{"formula": "gaseous Zr(NMe2)3(OSiH3)", "case": "name: tris(dimethylamido)(siloxo)zirconium", "xc": "r2SCAN-D4//ωB97X-D3(BJ)", "remark": "not checked against measurements", "vertical ionization energy [eV]": 7.23, "adiabatic ionization energy [eV]": 6.75}
{"formula": "gaseous ZrH(iPr)3", "case": "name: hydridotriisopropylzirconium", "xc": "PBE0-D3(BJ)//ωB97X-D3(BJ)", "remark": "not checked against measurements", "vertical ionization energy [eV]": 7.52, "adiabatic ionization energy (the cation is rearranged) [eV]": 6.76, "adiabatic electron affinity (the anion is rearranged) [eV]": 0.17, "anion vertical detachment energy (the anion is rearranged) [eV]": 0.48}